r²SCAN+rVV10 gives the reaction O-SnBr3* + H2O → O-SnBr2(OH)* + HBr (co-reactant's ligand exchange; following O-H* + SnBr4 → O-SnBr3* + HBr; the grafted Sn is bonded to one O of the surface) on α-cristobalite SiO2(101) surface with 4.9 single silanol groups/nm² (1.63 nm² cell) a highest occupied level of the slab (after the step, with any gaseous product gone, relative to vacuum) of -7.99 eV, a lowest unoccupied level of the slab (after the step, with any gaseous product gone, relative to vacuum) of -3.74 eV and a change in the cell's outward dipole (after the step, with any gaseous product gone, from the surface before the step) of -0.08 e Å.